DFT results

formula  space group  system  functional  result
MgZnSc4O8  F-43m  -  WC  hole mass (harmonic mean over directions) 1.072 m_e
KScBr4  Cmmm  +4.5% shear strain between [001] and [100]  GGA-PBE  hole mass (harmonic mean over directions) 2.694 m_e; energy relative to the unstrained cell 3.667 meV/atom; shear stress 0.708 GPa